DFT results

Calculations on monoclinic GdMoO6Sr2 (P21/c) with HSE06 hybrid DFT yield a calculated band gap of 1.55 eV. With r2SCAN meta-GGA, we obtain for orthorhombic Pd4Sc3Si4 (Immm) a permittivity at 633 nm (ε1) of 5.8 and a permittivity at 633 nm (ε2) of 20. Calculations on ScIrGe2 (Immm) with r2SCAN meta-GGA yield an electrons per atom (filled shells, Sc 3d) of 1.8, a band centre from the Fermi level (filled shells, Sc 3d) of -2.20 eV, an electrons per atom (filled shells, Ir 5d) of 8.1, a band centre from the Fermi level (filled shells, Ir 5d) of -3.40 eV, an electrons per atom (filled shells, Ge 4s) of 1.4 and a band centre from the Fermi level (filled shells, Ge 4s) of -9.26 eV. With r²SCAN+U, we obtain for tetragonal FeO6RuSn (P42nm) a bulk modulus of 211 GPa. Calculations on orthorhombic Ir2MoPt (Ama2) with r2SCAN meta-GGA yield a states at the Fermi level per eV per atom of its element (Mo 4d) of 0.89, a states at the Fermi level per eV per atom of its element (Ir 5d) of 0.64 and a states at the Fermi level per eV per atom of its element (Pt 5d) of 0.52. With r²SCAN+rVV10 shifted to the HSE06 gap, we obtain for orthorhombic BeMnRb2S4 (Fddd) a calculated onset above band gap of 0.10 eV, an onset of direct absorption at 10 per μm of 1.86 eV and an efficiency of an ideal solar cell 0.5 μm thick by direct absorption of 28.4 %. Calculations on monoclinic BiF3IK (C2/m) with r²SCAN shifted to the HSE06 gap yield an onset of direct absorption at 1 per μm of 4.04 eV, a calculated onset above band gap of 0.13 eV, an onset of direct absorption at 10 per μm of 4.31 eV, a direct absorption at 589 nm of 0.00 per μm and an efficiency of an ideal solar cell 0.5 μm thick by direct absorption of 0.0 %. Calculations on monoclinic ClO4Rb4 (P2/m) with r²SCAN+rVV10 yield an electron density of states mass of 25 m_e, an effective density of conduction states at 300 K of 3.1e+21 per cm³, a distance to the next conduction band of its spin of 0.85 eV, a hole mass of 12 m_e, a hole density of states mass of 9.6 m_e and an effective density of valence states at 300 K of 7.4e+20 per cm³. Calculations on hexagonal AuPbPr (P63/mmc) with r2SCAN meta-GGA yield a resistivity times mean free path along worst axis of 65.4 ×10⁻¹⁶ Ω m². Calculations on Cs2BrClF8 (Immm) with r2SCAN meta-GGA yield an electrons per atom (filled shells, F 2p) of 5.5 and a band centre from the valence band top (filled shells, F 2p) of -2.92 eV. With r2SCAN meta-GGA, we obtain for HfTiZn2 (P4/mmm) a field gradient Vzz (Hf) of 2.60 ×10²¹ V/m², a field gradient's asymmetry (Hf) of 0.00, a quadrupole coupling size (Hf) of 212 MHz, a highest NQR line (Hf) of 45.4 MHz, a field gradient Vzz (Ti) of 2.79 ×10²¹ V/m² and a field gradient's asymmetry (Ti) of 0.00. With r2SCAN meta-GGA, we obtain for orthorhombic AuCa2Ge3 (Fmmm) a formation energy of -0.67 eV/atom. Calculations on orthorhombic BaGa3Pd (Cmcm) with r2SCAN meta-GGA yield a shear modulus of 36.4 GPa, a Young's modulus of 92.4 GPa, a Poisson ratio of 0.27, a density of 6.94 g/cm³, a hydrostatic bulk modulus of 66.1 GPa and a universal anisotropy index of 0.20. Calculations on orthorhombic O3PdYb (Cmcm) with r2SCAN meta-GGA yield a sizes of spin moments (with spin-orbit coupling, Yb) of 0.66 μB, a sizes of spin moments (with spin-orbit coupling, Pd) of 0.44 μB and a net spin moment (with spin-orbit coupling) of 0.10 μB per formula unit. With r2SCAN meta-GGA, we obtain for Sr3Rh4Zn4 (I-43m) an elastic constant (C11) of 126 GPa, an elastic constant (C12) of 59.1 GPa and an elastic constant (C44) of 39.3 GPa. Calculations on NbPd2Pt2 (C2/m) with r2SCAN meta-GGA yield an elastic constant (C11) of 350 GPa, an elastic constant (C12) of 206 GPa, an elastic constant (C13) of 163 GPa, an elastic constant (C22) of 317 GPa, an elastic constant (C23) of 193 GPa and an elastic constant (C33) of 326 GPa. With r2SCAN meta-GGA, we obtain for orthorhombic Al3Zn5 (Cmmm) a states at the Fermi level of 0.27 per eV per atom. With HSE06 hybrid DFT, we obtain for triclinic Cu2HgI5 (P1) a sizes of the largest moments within atomic spheres (Cu) of 0.35 μB. With r²SCAN+U, we obtain for NiZrF6 (Fm-3m) a net magnetic moment of 0.00 μB/atom. Calculations on Sc5Rh2Ga5 (Immm) with r2SCAN meta-GGA yield an absorption of a small sphere in water (400 to 700 nm) of 14 μm²/μm³ and an absorption of a small sphere in water (700 to 1350 nm) of 5.2 μm²/μm³. Calculations on hexagonal BLa3O9W (P63) with r2SCAN meta-GGA yield an electrons per atom (filled shells, La 5d) of 1.1, a band centre from the valence band top (filled shells, La 5d) of -2.50 eV, an electrons per atom (filled shells, La 4f) of 0.2, a band centre from the valence band top (filled shells, La 4f) of -1.46 eV, an electrons per atom (filled shells, W 5d) of 3.0 and a band centre from the valence band top (filled shells, W 5d) of -3.95 eV. With r²SCAN+SOC, we obtain for orthorhombic Ag3LiO2 (Ibam) a valence spin splitting of 0.00 meV, a valence spin splitting coefficient α of 0.00 eV Å, a conduction spin splitting of 0.00 meV and a conduction spin splitting coefficient α of 0.00 eV Å. With HSE06 hybrid DFT, we obtain for tetragonal ordered CuIn0.5Al0.5Te2 (I-42m) a calculated least direct gap of 1.21 eV, a calculated band gap with spin-orbit coupling of 0.97 eV and a calculated least direct gap with spin-orbit coupling of 0.97 eV. With r²SCAN+rVV10, we obtain for tetragonal Ag2MnSe4Si (I-42m) a distance to the next valence band of its spin of 0.00 eV.